{"compound": "W2SO9", "space_group": "Cmmm", "system": "at p = 1.5 GPa", "method": "PBE", "calculated band gap [eV]": 0.00}
{"compound": "GeBi2S2Te2", "space_group": "I-4m2", "method": "vdW-DF-cx", "calculated band gap [eV]": 0.00}
{"compound": "YSc2N3", "space_group": "C2/m", "system": "+0.5% biaxial strain in the (100) plane", "method": "PBE", "maximum first-shell bond length around scandium [Å]": 2.338, "out-of-plane strain ε_⊥ for the (100) orientation [%]": -0.213}
{"compound": "Ni4Mg3Si3", "space_group": "Pm", "method": "SevenNet-0 (machine-learned potential)", "remark": "without LO-TO splitting", "highest phonon wavenumber at q = 0 (without LO–TO splitting) [1/cm]": 399}
{"compound": "Si3Ge2Sn", "space_group": "P3m1", "method": "GLLB-SC", "calculated band gap [eV]": 0.57}
{"compound": "Al3Cu2Pt", "space_group": "P4/mmm", "system": "[001], [100] shear strain component = +3.38%", "method": "MACE-MPA-0 (machine-learned potential)", "energy relative to the unstrained structure [meV per atom]": 3.786, "τ_shear [GPa]": 2.611}
{"compound": "Ru2CoCu", "space_group": "Pmm2", "method": "PET-OMat-S (machine-learned potential)", "remark": "without LO-TO splitting", "highest phonon wavenumber at q = 0 (without LO–TO splitting) [1/cm]": 257}
{"compound": "ordered W0.5Mo0.5N", "space_group": "P-3m1", "system": "ε_biax = -0.5% in the (0001) plane", "method": "MACE-MPA-0 (machine-learned potential)", "volume [A^3/atom]": 9.9}
{"compound": "FeDyGe", "space_group": "Pnma", "method": "PBE", "volume [A^3/atom]": 18.1}
{"compound": "3C-SiC", "space_group": "F-43m", "method": "PBEsol0", "calculated minimum vertical band gap [eV]": 6.459, "experiment": "smallest direct gap = 6.0 eV (cubic, 300 K)"}
{"compound": "TiZrSr2O6", "space_group": "I4/m", "method": "HSE03", "calculated band gap [eV]": 3.92}
{"compound": "FeMnTe2", "space_group": "P-3m1", "system": "ε_biax = +0.5% in the (0001) plane", "method": "PBEsol", "net magnetic moment μ [μB/atom]": 1.20}